Calculations on a vacancy of O next to interstitial H in hexagonal La2O3 (P-3m1) (charge -3, spin 1, on the O site with 4 La at a mean 2.39 Å, about C3v symmetry, nucleus: La with 7 O at 2.34 to 2.76 Å, 4.02 Å from the atom with the most spin, mean of 6 alike) with r2SCAN on HSE06 geometries (remark: hardly checked against measurements for such a metal; not fully relaxed; the orbital term is left out, and may be large; the isotropic part lacks core polarization) yield an isotropic ¹³⁹La hyperfine coupling a of 3.51 MHz and an axial ¹³⁹La hyperfine coupling b (A∥ = a + 2b) of 0.13 MHz.
With DD-r2SCAN, we obtain for substitutional titanium on the aluminum site (Ti_Al) in B3 AlAs (spin state with total moment 0 μB for defect charge +1 and 1 μB for defect charge 0) a mass-weighted displacement ΔQ between the charge states (+1/0) of 1.36 amu^½ Å and a largest displacement of an atom between the charge states (+1/0) of 0.06 Å.
Calculations on interstitial H near the interface of pseudomorphic Si on Si0.75Ge0.25(001) (4.1 Å into the Si from interface 1, bonded to 2 Si at charge +1, bonded to 1 Si at charge -1, Fermi level at the VBM of Si0.75Ge0.25, against H2 molecules) with r2SCAN (remark: one site in one model; not checked against measurements) yield a formation energy (charge +1) of 1.22 eV, a formation energy (charge 0) of 1.62 eV and a formation energy (charge -1) of 1.96 eV.
With RPBE//rev-vdW-DF2, we obtain for the reaction SiH3N(CH3)2* → SiH2N(CH3)2* + H* on Si-terminated C54-TiSi2(111) precovered with 3.7 N(CH3)2 per nm² (1.36 nm² cell) (remark: the layer rearranges into a higher form than its reference, and a lower one may exist; any barrier to entering the layer is left out) an energy of the transition state relative to the gas-phase reactant of 1.58 eV.
Calculations on an O atom (bonded to 1 In and 2 Ga; 2.60 Å from the defect) at interstitial H (charge -1; as H on metal; nearest metals In at 1.7 Å, In at 3.0 Å, Ga at 3.1 Å, Ga at 3.3 Å and Ga at 3.6 Å) in amorphous In-Ga-Zn-O (In:Ga:Zn = 2:3:1) with r2SCAN (remark: such values missed their lab check; a learned potential made the glass; usually not the lowest form at this charge) yield a quadrupole coupling C_Q of ¹⁷O of 5.38 MHz and a field-gradient asymmetry η of 0.30.
With r2SCAN-D4//ωB97X-D3(BJ), we obtain for gaseous NbF4(OiPr) (name: tetrafluoro(isopropoxo)niobium) (remark: not checked against measurements) a vertical ionization energy of 11.22 eV, a vertical electron affinity of 0.47 eV, an adiabatic electron affinity of 1.21 eV and an anion vertical detachment energy of 1.75 eV.
With PBEsol, we obtain for Re hopping along the Ir/TiN coincidence interface (Ir(111) ∥ TiN(111), Ti-terminated) (near-coincidence 16:13 cell, rotated through 13.9°, TiN layer under 0.8% and 0.8% in-plane strain) (remark: the same calculation in r2SCAN missed its lab check; an idealized interface; metastable, as the host can rebuild around the defect; not relaxed in its magnetic state) an activation energy including any defect formation (along [-101]) of 5.01 eV, an activation energy including any defect formation (along [1-21]) of 5.01 eV, an activation energy in the easiest direction minus the bulk's of -0.44 eV and an activation energy in the easiest direction minus the bulk's, plus the segregation energy of -0.30 eV.
Calculations on diffusion of the interstitial Cu along the Σ13 (320)[001] symmetric tilt grain boundary in rock-salt TiN with RPBE (remark: not checked against measurements) yield a migration barrier (along [001]) of 2.07 eV.